Calculated properties

| Formula | Space group | Case | Method | Remark | Result |
|---|---|---|---|---|---|
| MoS2:Ta ([Ta] = 10^18.3 cm⁻³, growth temperature 480 °C, anion share 0) | - | - | VASP (PBEsol with hybrid band edges) | - | log₁₀ of the valence-band hole concentration in cm⁻³ 17.16; acceptor level E_A 0.190 eV; dopant supersaturation -0.542 eV |
| CaZr(BO3)2 | R-3 | - | r2SCAN meta-GGA | - | net spin moment 0.0 Bohr magnetons per atom |
| Pt6Tl4P | P-6m2 | - | r2SCAN meta-GGA | - | cell volume per atom 20 Å^3/atom |
| WPt | Pmma | (001) surface | GGA-PBE | - | work function Φ 5.1 eV |
| Zn2Ga2S5 | C2 | - | r2SCAN+rVV10 | - | computed energy band gap 2.7 eV |
| Au/Ir(111) with an interlayer of Rh and +2% strain on the slab | - | - | RPBE | - | d-band center relative to the Fermi level -3.56 eV; minimum energy change for swapping with a second-layer atom 1.21 eV; offset of OH above the linear scaling relation 0.05 eV |
| WFeP2 | P63/mmc | (0001) surface | RPBE | - | ΔE_C (RPBE) 2.32 eV; ΔE_O (RPBE) -0.48 eV; RPBE adsorption energy difference E_ads(C) − E_ads(O) 2.80 eV |
| NbC/AlN (11 ML)/GaN at −2.3% strain with In in plane 3 of the channel | - | - | Our DFT code (LDA) | planes in order from the GaN | carrier density per unit area 17.7 10¹²/cm²; average barrier height 2.29 eV; smallest buckling amplitude among the nitride planes 0.58 Å; two-dimensional electron gas (2DEG) depth 5.63 Å; energy spacing of the quantised sub-bands 1.20 eV |